Relaxed structures from a DFT study of Al on Ga's site near the interface of amorphous Al2O3 on amorphous InGaZnO4

They can include metastable forms and reference structures, such as a clean host or a free molecule. Learned potentials proposed many of the starting structures, and made any amorphous part.

A periodic cell (Al53Ga19In20O158Zn20), relaxed in r2SCAN:
270
Lattice="11 0 0 0 11 0 0 0 25.6374" pbc="T T T"
O 7.583 9.486 0.221
Al 8.308 3.746 0.271
O 0.292 9.914 0.253
In 2.573 3.938 0.502
Zn 6.956 0.258 0.691
Zn 3.566 0.526 0.686
O 5.72 7.182 0.67
O 8.969 5.275 1.026
Ga 5.704 5.291 1.082
In 10.934 6.129 1.149
In 3.583 7.498 1.089
O 1.39 7.702 1.133
In 9.418 9.087 1.058
O 5.848 3.229 1.18
O 3.847 5.375 1.318
O 3.089 2.19 1.642
O 9.039 2.719 1.561
Zn 10.944 2.899 1.63
O 3.348 9.795 1.594
O 0.383 0.983 1.745
Zn 1.473 9.613 1.855
O 0.918 4.464 2.174
O 5.814 0.281 2.342
O 9.633 7.514 2.524
O 8.793 10.596 2.466
Ga 5.794 2.111 2.576
O 6.403 5.548 2.869
Zn 8.446 5.76 2.883
Ga 10.37 0.292 3.099
O 4.301 7.685 3.098
Ga 2.836 2.014 3.437
Zn 8.847 2.867 3.475
O 0.389 9.709 3.493
In 4.273 9.868 3.492
O 1.055 6.712 3.708
O 7.162 2.074 3.818
O 4.59 2.672 3.894
Zn 4.987 4.687 3.976
Ga 1.331 4.866 3.965
Ga 10.719 7.955 3.971
O 2.889 0.342 4.142
In 7.38 10.916 4.142
O 9.33 4.551 4.232
Zn 2.876 7.109 4.286
In 6.042 7.316 4.302
O 1.625 2.998 4.359
O 10.094 1.467 4.486
O 6.03 9.383 4.458
O 3.2 5.176 4.558
O 7.922 6.908 5.043
Zn 1.591 10.171 5.038
O 2.958 8.828 5.133
Ga 5.703 2.416 5.511
O 6.166 4.222 5.529
O 8.767 10.064 5.494
Zn 0.113 2.947 5.659
O 10.65 8.117 5.769
O 6.578 0.887 5.946
O 0.837 4.902 5.889
In 8.274 4.992 5.955
O 5.041 6.817 6.123
In 2.781 4.041 6.377
In 9.762 0.55 6.503
O 4.127 2.321 6.587
In 8.669 8.24 6.619
Zn 0.285 6.529 6.739
O 0.821 10.745 6.728
In 3.872 8.29 6.946
O 9.706 2.635 7.025
Zn 2.721 0.925 7.104
O 1.479 2.523 7.175
O 4.13 10.393 7.316
Zn 5.639 5.389 7.372
O 9.409 6.291 7.396
O 1.735 7.678 7.612
In 6.339 10.823 7.679
O 7.42 4.438 7.79
O 7.024 8.813 7.807
Ga 0.801 9.29 7.896
O 3.982 4.508 8.024
O 8.419 0.417 8.158
In 8.069 2.561 8.515
O 6.057 1.884 8.644
Ga 4.389 2.715 8.553
O 10.099 9.036 8.608
In 0.233 3.05 8.799
Zn 8.53 5.516 9.027
O 3.308 1.17 9.116
O 4.181 8.323 9.056
Ga 3.857 10.218 9.226
O 5.914 6.109 9.264
O 1.935 9.762 9.348
O 10.931 1.109 9.519
O 9.429 3.811 9.648
Zn 2.24 7.594 9.582
In 6.293 8.143 9.662
O 5.677 10.396 9.819
O 1.682 3.896 10.008
In 9.336 10.942 10.016
Zn 1.627 0.52 10.111
Ga 9.976 7.9 10.128
O 8.306 7.068 10.226
Ga 4.684 5.284 10.337
O 4.527 3.418 10.379
O 0.475 6.919 10.376
Zn 6.089 1.279 10.554
O 8.043 1.524 10.589
O 3.192 6.405 10.764
Ga 2.871 3.005 11.191
O 9.752 9.367 11.296
In 1.197 5.323 11.6
O 2.171 1.396 11.694
In 9.185 2.855 11.726
O 3.388 9.363 11.812
O 5.433 5.927 12.012
Zn 7.526 6.283 11.97
Ga 4.222 7.509 11.967
O 5.899 8.482 11.955
O 5.207 1.225 12.238
O 10.958 3.671 12.263
O 8.12 4.541 12.395
Zn 5.009 10.327 12.374
O 2.835 4.233 12.535
O 10.111 1.057 12.741
Ga 0.931 1.267 13.031
Ga 9.801 8.946 13.1
O 8.307 7.754 13.213
Ga 2.295 9.125 13.312
Zn 4.351 4.896 13.429
O 0.552 8.283 13.408
O 3.263 7.363 13.504
O 0.59 5.616 13.641
Ga 5.928 2.038 13.683
O 7.783 2.184 13.754
Ga 6.696 8.441 13.764
O 1.536 10.756 13.901
O 5.873 3.844 14.017
Al 0.067 3.995 14.056
Al 7.752 4.063 14.053
O 6.256 10.196 14.058
O 0.988 2.507 14.339
Al 0.659 6.991 14.642
O 9.497 9.942 14.595
In 9.313 1.076 14.775
O 9.441 3.8 14.839
O 7.477 5.587 15.034
O 3.128 9.246 15.099
O 5.746 7.616 15.22
O 4.135 5.707 15.341
Al 3.656 7.52 15.321
O 5.323 1.455 15.374
O 10.219 7.247 15.609
Al 1.958 10.451 15.639
O 1.985 6.788 15.742
Al 6.192 10.935 15.664
O 3.081 3.411 15.833
Al 5.837 5.699 15.822
Al 8.655 6.499 16.044
Al 1.418 2.527 16.083
O 0.674 4.273 16.083
Al 2.46 5.06 16.084
Al 9.843 8.986 16.064
O 7.834 0.318 16.217
O 2.261 1.006 16.313
Al 4.607 2.769 16.411
O 8.198 8.254 16.36
O 0.484 9.677 16.371
O 10.542 1.876 16.477
Al 9.83 3.58 16.664
O 5.755 4.11 16.773
O 5.542 9.759 16.795
Al 6.524 8.228 16.932
O 8.082 2.814 17.241
O 8.937 5.152 17.192
O 3.971 7.674 17.296
O 6.657 6.4 17.366
Al 7.289 4.329 17.622
O 2.746 10.176 17.712
Al 7.907 1.156 17.773
O 4.31 1.948 17.933
O 2.53 5.22 17.859
Al 4.205 9.319 17.854
Al 2.648 1.065 18.15
O 1.55 2.59 18.065
Al 1 9.596 18.082
Al 2.744 6.885 18.337
O 10.327 3.523 18.5
Al 10.893 1.797 18.64
Al 1.161 4.314 18.643
O 1.385 7.961 18.566
O 10.197 9.107 18.558
O 6.495 0.541 18.651
O 6.75 8.511 18.716
O 0.88 0.215 18.837
O 9.329 0.82 18.761
O 0.127 5.761 18.891
Al 7.211 6.796 19.147
Al 9.465 5.061 19.207
O 7.475 4.755 19.331
O 8.95 6.849 19.328
Al 10.705 7.452 19.274
Al 5.134 1.53 19.476
O 4.561 9.357 19.644
Al 9.488 10.309 19.661
Al 6.391 9.98 19.796
O 3.348 0.911 19.897
O 3.465 6.747 19.951
O 1.872 4.251 20.357
O 5.961 6.402 20.358
O 0.449 1.924 20.451
O 6.011 2.814 20.464
O 8.002 10.182 20.52
Al 0.983 0.21 20.724
Al 4.851 7.773 20.75
Al 6.172 4.637 20.797
O 5.58 0.367 20.887
O 9.773 4.73 20.939
O 2.085 9.771 20.866
O 0.118 7.492 21.005
Al 3.771 10.498 20.951
Al 2.955 5.48 21.062
O 10.455 10.376 21.092
Al 1.29 3.005 21.49
O 6.205 8.791 21.473
O 4.387 4.582 21.638
Al 6.613 1.673 21.831
Al 0.057 5.798 21.806
Al 1.677 8.18 21.783
O 3.621 8.224 22.026
Al 7.599 9.624 22.146
O 1.823 6.274 22.165
O 8.287 2.356 22.276
O 7.206 4.861 22.314
Al 8.9 4.207 22.403
O 1.007 0.485 22.543
O 2.691 2.478 22.518
O 0.386 3.954 22.646
O 3.877 10.945 22.766
Al 4.152 3.385 22.926
Al 10.619 10.251 22.881
O 6.998 0.113 23.02
O 9.069 9.085 22.999
O 5.622 2.413 23.134
O 9.791 5.946 23.093
Al 2.478 0.867 23.318
O 0.779 8.866 23.285
O 5.043 6.419 23.641
Al 6.603 5.747 23.737
Al 4.159 7.889 23.65
Al 9.284 7.469 23.768
Al 5.358 10.825 23.75
Al 8.712 1.731 23.896
O 10.007 0.539 24.205
O 7.59 7.169 24.203
O 9.303 3.562 24.276
O 5.367 9.118 24.258
Al 0.099 3.938 24.35
O 4.074 3.487 24.695
O 2.839 8.039 24.777
O 2.16 0.534 24.978
Al 5.722 2.646 25.03
Al 1.057 8.393 25.021
O 6.76 4.597 25.123
O 5.213 0.812 25.234
O 7.516 1.995 25.201
O 1.01 5.155 25.208
O 10.274 7.67 25.232
Al 6.566 8.222 25.213
O 0.605 2.58 25.352
Al 0.455 0.747 25.52

A periodic cell (Al53Ga19In20O158Zn20, charge +2), relaxed in r2SCAN:
270
Lattice="11 0 0 0 11 0 0 0 25.6374" pbc="T T T"
O 7.568 9.335 0.177
O 0.339 9.941 0.211
In 2.602 3.937 0.438
Zn 3.447 0.583 0.712
O 5.774 7.123 0.655
Zn 6.518 10.71 0.867
In 9.44 9.08 1.023
O 5.762 3.157 1.13
Ga 5.703 5.242 1.082
In 3.658 7.51 1.055
O 1.485 7.753 1.141
O 9.028 5.029 1.152
O 3.852 5.369 1.284
In 0.119 6.176 1.325
O 9.037 3.537 1.433
Zn 0.028 2.948 1.498
O 10.957 1.06 1.561
O 3.382 9.825 1.574
O 2.903 2.22 1.681
Zn 1.506 9.643 1.81
O 0.883 4.43 2.276
O 5.67 0.239 2.466
O 9.646 7.428 2.512
O 8.747 10.403 2.495
Ga 5.897 2.092 2.562
O 6.413 5.502 2.86
Ga 10.288 0.236 3.045
Zn 8.396 5.89 3.119
O 4.311 7.695 3.084
O 7.482 1.869 3.415
O 0.391 9.716 3.428
Ga 2.852 2.065 3.505
In 4.207 9.868 3.544
O 1.052 6.701 3.633
Zn 8.962 2.889 3.749
O 4.673 2.628 3.882
Ga 10.735 7.964 3.949
Zn 5.018 4.667 4.009
Ga 1.34 4.859 4.031
O 2.818 0.356 4.107
In 7.346 10.844 4.131
Zn 2.871 7.106 4.248
O 9.406 4.613 4.254
In 5.993 7.305 4.348
O 10.2 1.425 4.424
O 1.68 3.022 4.526
O 5.965 9.364 4.545
O 3.227 5.188 4.569
O 7.895 6.843 5.018
Zn 1.54 10.203 5.035
O 2.899 8.827 5.109
O 6.233 4.134 5.501
O 8.735 10.071 5.5
Ga 5.553 2.425 5.631
O 10.635 8.147 5.733
O 6.545 0.939 5.834
Zn 0.113 3.066 5.823
O 0.859 5.001 5.925
In 8.319 4.896 6.033
O 5.012 6.822 6.165
In 9.726 0.625 6.408
In 2.751 4.118 6.458
O 3.99 2.334 6.622
In 8.654 8.233 6.596
O 9.386 2.77 6.683
O 0.811 10.819 6.736
Zn 0.282 6.613 6.79
In 3.851 8.345 6.931
Zn 2.579 0.989 7.2
O 1.357 2.649 7.337
O 4.123 10.449 7.283
O 9.405 6.316 7.389
Zn 5.648 5.487 7.469
O 1.723 7.758 7.622
In 6.354 10.853 7.606
O 7.04 8.848 7.798
O 7.368 4.516 7.86
Ga 0.804 9.372 7.936
O 4.02 4.526 8.046
O 8.456 0.487 8.09
In 8.069 2.603 8.473
O 6.055 1.903 8.569
Ga 4.388 2.748 8.611
O 10.108 9.083 8.637
O 4.181 8.376 9.037
O 3.299 1.213 9.148
In 0.334 3.12 9.114
Zn 8.535 5.567 9.054
Ga 3.881 10.275 9.188
O 5.921 6.186 9.335
O 1.956 9.82 9.363
O 10.972 1.132 9.593
O 9.434 3.817 9.591
Zn 2.285 7.651 9.597
In 6.301 8.219 9.684
O 5.704 10.439 9.76
In 9.356 10.933 9.946
O 1.878 3.971 10.092
Zn 1.656 0.505 10.24
O 8.348 7.105 10.242
Ga 10.021 7.928 10.165
O 4.622 3.442 10.422
Ga 4.741 5.316 10.425
O 0.53 6.95 10.38
Zn 6.113 1.276 10.532
O 8.058 1.514 10.542
O 3.241 6.454 10.793
Ga 2.996 3.012 11.302
O 9.795 9.411 11.308
In 1.333 5.408 11.646
O 2.205 1.438 11.775
In 9.14 2.816 11.753
O 5.905 8.544 11.944
O 3.379 9.396 11.855
Zn 7.566 6.301 11.986
Ga 4.251 7.56 12.003
O 10.946 3.724 12.106
O 5.479 5.977 12.074
O 5.223 1.259 12.223
O 8.141 4.545 12.402
Zn 4.984 10.369 12.431
O 2.912 4.27 12.598
O 10.145 1.134 12.808
Ga 0.965 1.295 13.121
Ga 9.814 8.95 13.105
O 8.313 7.772 13.204
Ga 2.283 9.126 13.344
O 0.557 8.257 13.416
Zn 4.407 4.957 13.493
O 3.271 7.356 13.518
Ga 5.945 2.054 13.687
O 0.628 5.582 13.673
O 7.808 2.199 13.755
Ga 6.706 8.458 13.771
Al 10.986 3.985 13.868
O 1.506 10.754 13.943
O 5.902 3.851 14.031
Al 7.765 4.084 14.069
O 6.247 10.211 14.06
O 1.004 2.639 14.347
O 9.495 9.933 14.599
Al 0.663 6.971 14.665
In 9.302 1.058 14.813
O 9.483 3.861 14.832
O 7.478 5.595 15.049
O 3.121 9.245 15.109
O 5.756 7.632 15.223
Al 3.667 7.524 15.338
O 5.323 1.463 15.367
O 4.157 5.715 15.378
O 10.219 7.226 15.614
Al 1.948 10.434 15.682
Al 6.178 10.939 15.668
O 1.994 6.774 15.756
O 3.072 3.412 15.854
Al 5.853 5.697 15.862
Al 1.396 2.539 16.115
Al 2.493 5.064 16.125
Al 8.662 6.48 16.069
Al 9.838 8.966 16.063
O 7.821 0.287 16.23
O 2.235 1.008 16.308
O 10.536 1.877 16.432
Al 4.598 2.762 16.419
O 0.702 4.267 16.426
O 8.204 8.239 16.372
O 0.469 9.653 16.392
Al 9.855 3.579 16.687
O 5.758 4.096 16.796
O 5.542 9.768 16.809
Al 6.527 8.233 16.936
O 8.083 2.773 17.21
O 8.927 5.126 17.209
O 3.986 7.686 17.291
O 6.658 6.403 17.385
Al 7.306 4.277 17.627
O 2.72 10.156 17.696
Al 7.907 1.13 17.78
O 4.287 1.9 17.916
O 2.61 5.227 17.887
Al 4.199 9.329 17.852
O 1.53 2.523 18.122
Al 0.979 9.556 18.105
Al 2.622 1.03 18.152
Al 2.777 6.89 18.34
Al 1.145 4.311 18.492
O 10.266 3.465 18.562
O 1.389 7.922 18.581
O 10.189 9.052 18.576
O 6.495 0.52 18.683
Al 10.889 1.776 18.72
O 6.778 8.507 18.724
O 9.325 0.785 18.769
O 0.858 0.171 18.874
O 0.107 5.71 18.923
Al 7.225 6.79 19.138
O 7.476 4.678 19.344
Al 9.461 5.007 19.277
Al 10.705 7.402 19.291
Al 5.085 1.461 19.447
O 8.947 6.796 19.382
O 4.58 9.336 19.637
Al 9.488 10.268 19.658
Al 6.405 9.956 19.8
O 3.369 0.82 19.893
O 3.523 6.744 19.938
O 1.902 4.235 20.274
O 5.933 2.78 20.411
O 5.988 6.374 20.351
O 0.432 1.879 20.517
O 8.008 10.155 20.541
Al 6.136 4.605 20.725
Al 4.879 7.748 20.725
Al 0.96 0.163 20.753
O 5.593 0.308 20.935
O 2.05 9.722 20.859
Al 2.988 5.44 20.99
O 0.13 7.431 21.014
Al 3.741 10.39 20.979
O 9.733 4.702 21.056
O 10.439 10.319 21.1
Al 1.357 3.008 21.425
O 6.23 8.735 21.482
O 4.405 4.548 21.632
Al 6.523 1.661 21.711
Al 0.166 5.738 21.823
Al 1.682 8.128 21.762
O 3.665 8.3 21.982
O 1.944 6.293 22.115
Al 7.647 9.502 22.131
O 8.213 2.144 22.202
Al 8.762 3.891 22.276
O 7.157 4.71 22.255
O 2.734 2.381 22.417
O 0.997 0.381 22.586
O 0.612 4.017 22.611
O 3.856 10.889 22.807
Al 4.153 3.301 22.868
Al 10.632 10.149 22.867
O 9.104 8.984 22.997
O 5.586 2.249 23.119
O 7.092 10.987 23.135
Al 2.461 0.849 23.311
O 10.288 6.015 23.328
O 0.778 8.78 23.296
Al 6.629 5.691 23.632
O 5.134 6.49 23.606
Al 4.169 7.909 23.599
Al 8.377 1.19 23.743
Al 5.356 10.785 23.738
Al 9.437 7.418 23.806
O 9.227 3.83 24.035
O 9.902 0.393 24.139
O 7.712 7.029 24.141
Al 0.01 4.245 24.223
O 5.402 9.086 24.25
O 4.07 3.402 24.642
O 2.88 8.037 24.757
O 2.09 0.715 24.99
Al 5.675 2.525 25.026
Al 1.099 8.382 25.026
O 7.54 2.047 25.068
O 6.704 4.612 25.079
Al 6.593 8.058 25.087
O 0.339 2.686 25.201
O 5.216 0.712 25.284
O 1.055 5.182 25.325
Al 0.312 0.823 25.378
O 10.29 7.645 25.362
Al 8.2 3.685 25.46

A periodic cell (Al53Ga19In20O158Zn20), relaxed in r2SCAN:
270
Lattice="11 0 0 0 11 0 0 0 25.6374" pbc="T T T"
O 7.581 9.482 0.221
Al 8.307 3.743 0.271
O 0.291 9.91 0.253
In 2.572 3.934 0.501
Zn 6.955 0.255 0.689
Zn 3.565 0.522 0.686
O 5.719 7.178 0.67
O 8.966 5.272 1.026
Ga 5.703 5.287 1.082
In 10.932 6.125 1.148
In 3.582 7.494 1.088
O 1.389 7.698 1.133
In 9.417 9.083 1.058
O 5.847 3.226 1.18
O 3.846 5.371 1.319
O 3.088 2.187 1.642
O 9.038 2.716 1.56
Zn 10.943 2.896 1.631
O 3.347 9.791 1.594
O 0.382 0.979 1.745
Zn 1.473 9.608 1.855
O 0.916 4.461 2.175
O 5.813 0.278 2.342
O 9.633 7.511 2.525
O 8.793 10.592 2.466
Ga 5.793 2.108 2.575
O 6.402 5.545 2.869
Zn 8.445 5.757 2.885
Ga 10.37 0.288 3.099
O 4.3 7.681 3.098
Ga 2.835 2.01 3.438
Zn 8.846 2.864 3.474
O 0.39 9.706 3.494
In 4.273 9.865 3.491
O 1.055 6.709 3.711
O 7.161 2.071 3.818
O 4.589 2.668 3.894
Zn 4.986 4.683 3.976
Ga 1.331 4.863 3.965
Ga 10.718 7.952 3.971
O 2.89 0.339 4.142
In 7.379 10.913 4.141
O 9.33 4.546 4.233
Zn 2.876 7.106 4.288
In 6.041 7.312 4.301
O 1.625 2.995 4.36
O 10.094 1.463 4.485
O 6.03 9.379 4.456
O 3.2 5.173 4.559
O 7.921 6.904 5.041
Zn 1.592 10.168 5.038
O 2.958 8.825 5.133
Ga 5.702 2.412 5.51
O 6.165 4.218 5.53
O 8.766 10.06 5.494
Zn 0.112 2.944 5.658
O 10.648 8.114 5.77
O 6.576 0.883 5.945
O 0.837 4.899 5.89
In 8.274 4.988 5.956
O 5.041 6.814 6.123
In 2.78 4.037 6.377
In 9.761 0.546 6.502
O 4.126 2.317 6.587
In 8.667 8.236 6.617
Zn 0.283 6.526 6.738
O 0.82 10.741 6.728
In 3.872 8.286 6.946
O 9.706 2.631 7.025
Zn 2.72 0.922 7.105
O 1.478 2.519 7.175
O 4.13 10.39 7.317
Zn 5.638 5.385 7.371
O 9.407 6.288 7.396
O 1.734 7.675 7.613
In 6.338 10.82 7.679
O 7.42 4.434 7.791
O 7.023 8.809 7.808
Ga 0.8 9.286 7.897
O 3.982 4.504 8.025
O 8.419 0.414 8.157
In 8.069 2.557 8.516
O 6.057 1.881 8.645
Ga 4.389 2.711 8.554
O 10.099 9.033 8.61
In 0.232 3.046 8.799
Zn 8.529 5.513 9.027
O 3.308 1.166 9.117
O 4.179 8.319 9.057
Ga 3.856 10.214 9.227
O 5.913 6.106 9.263
O 1.934 9.758 9.348
O 10.93 1.106 9.52
O 9.428 3.807 9.648
Zn 2.239 7.591 9.582
In 6.293 8.14 9.662
O 5.677 10.392 9.818
O 1.681 3.892 10.008
In 9.335 10.936 10.014
Zn 1.626 0.515 10.112
Ga 9.975 7.897 10.129
O 8.306 7.064 10.226
Ga 4.683 5.28 10.336
O 4.526 3.414 10.379
O 0.474 6.916 10.377
Zn 6.089 1.274 10.555
O 8.043 1.519 10.588
O 3.191 6.401 10.764
Ga 2.87 3.001 11.192
O 9.751 9.364 11.297
In 1.196 5.319 11.6
O 2.171 1.392 11.695
In 9.185 2.85 11.726
O 3.387 9.359 11.813
O 5.432 5.923 12.011
Zn 7.526 6.279 11.97
Ga 4.222 7.505 11.966
O 5.898 8.479 11.956
O 5.207 1.221 12.238
O 10.957 3.666 12.264
O 8.119 4.537 12.395
Zn 5.008 10.323 12.376
O 2.834 4.229 12.535
O 10.11 1.053 12.743
Ga 0.93 1.263 13.033
Ga 9.8 8.942 13.101
O 8.307 7.75 13.214
Ga 2.295 9.121 13.312
Zn 4.351 4.892 13.428
O 0.551 8.279 13.409
O 3.263 7.359 13.504
O 0.588 5.612 13.641
Ga 5.926 2.035 13.683
O 7.782 2.18 13.754
Ga 6.695 8.438 13.764
O 1.535 10.752 13.902
O 5.872 3.84 14.016
Al 0.066 3.991 14.056
Al 7.752 4.059 14.054
O 6.255 10.193 14.059
O 0.988 2.504 14.34
Al 0.658 6.988 14.642
O 9.496 9.938 14.596
In 9.313 1.072 14.777
O 9.44 3.795 14.839
O 7.476 5.583 15.034
O 3.128 9.242 15.099
O 5.745 7.612 15.22
O 4.134 5.703 15.341
Al 3.656 7.516 15.321
O 5.322 1.451 15.374
O 10.218 7.243 15.61
Al 1.958 10.447 15.639
O 1.984 6.784 15.742
Al 6.191 10.931 15.664
O 3.081 3.408 15.833
Al 5.836 5.695 15.822
Al 8.655 6.495 16.045
Al 1.417 2.523 16.084
O 0.674 4.269 16.083
Al 2.46 5.056 16.085
Al 9.842 8.982 16.065
O 7.832 0.314 16.218
O 2.26 1.002 16.313
Al 4.606 2.765 16.412
O 8.197 8.25 16.36
O 0.483 9.673 16.371
O 10.541 1.873 16.477
Al 9.83 3.576 16.664
O 5.755 4.106 16.773
O 5.541 9.755 16.795
Al 6.523 8.223 16.932
O 8.082 2.81 17.242
O 8.937 5.148 17.192
O 3.97 7.67 17.296
O 6.656 6.396 17.366
Al 7.288 4.325 17.622
O 2.746 10.172 17.712
Al 7.906 1.152 17.773
O 4.309 1.945 17.933
O 2.529 5.216 17.859
Al 4.204 9.315 17.855
Al 2.648 1.062 18.15
O 1.549 2.586 18.066
Al 1 9.592 18.082
Al 2.743 6.881 18.337
O 10.326 3.519 18.5
Al 10.892 1.793 18.64
Al 1.16 4.311 18.643
O 1.385 7.957 18.566
O 10.196 9.103 18.557
O 6.494 0.537 18.651
O 6.749 8.507 18.716
O 0.879 0.211 18.837
O 9.328 0.816 18.761
O 0.126 5.757 18.89
Al 7.21 6.792 19.147
Al 9.464 5.056 19.208
O 7.474 4.751 19.331
O 8.95 6.845 19.327
Al 10.704 7.448 19.274
Al 5.133 1.526 19.477
O 4.56 9.353 19.644
Al 9.487 10.305 19.661
Al 6.391 9.976 19.797
O 3.348 0.907 19.897
O 3.464 6.743 19.952
O 1.871 4.247 20.358
O 5.96 6.398 20.357
O 0.448 1.92 20.451
O 6.01 2.81 20.463
O 8.001 10.178 20.52
Al 0.981 0.206 20.724
Al 6.171 4.633 20.797
Al 4.85 7.769 20.75
O 5.579 0.363 20.887
O 9.772 4.726 20.939
O 2.083 9.767 20.866
O 0.117 7.488 21.005
Al 3.77 10.493 20.951
Al 2.954 5.476 21.063
O 10.454 10.372 21.092
Al 1.289 3.001 21.49
O 6.204 8.787 21.473
O 4.386 4.578 21.638
Al 6.613 1.669 21.831
Al 0.056 5.793 21.807
Al 1.675 8.176 21.783
O 3.62 8.22 22.026
Al 7.598 9.62 22.146
O 1.822 6.27 22.166
O 8.286 2.352 22.276
O 7.205 4.857 22.314
Al 8.899 4.204 22.403
O 1.006 0.481 22.543
O 2.69 2.474 22.518
O 0.385 3.95 22.646
O 3.876 10.941 22.766
Al 4.151 3.381 22.925
Al 10.618 10.247 22.881
O 6.997 0.109 23.021
O 9.068 9.082 23
O 5.621 2.41 23.134
O 9.79 5.942 23.093
Al 2.476 0.863 23.318
O 0.778 8.863 23.285
O 5.041 6.416 23.64
Al 6.601 5.743 23.737
Al 4.157 7.886 23.65
Al 9.283 7.465 23.768
Al 5.357 10.821 23.75
Al 8.711 1.727 23.896
O 10.006 0.535 24.205
O 7.588 7.165 24.203
O 9.302 3.558 24.276
Al 0.098 3.934 24.35
O 5.365 9.115 24.258
O 4.074 3.483 24.694
O 2.838 8.034 24.777
O 2.159 0.53 24.977
Al 5.721 2.643 25.029
Al 1.055 8.39 25.021
O 6.759 4.592 25.122
O 5.211 0.809 25.233
O 7.515 1.991 25.201
O 1.009 5.151 25.208
O 10.272 7.666 25.232
Al 6.565 8.217 25.213
O 0.605 2.577 25.352
Al 0.454 0.743 25.52
